{"compound": "ZnMg3O4", "space_group": "Cmmm", "method": "DFT-PBE", "total-energy difference E − E_R-3m [meV per atom]": -2.48}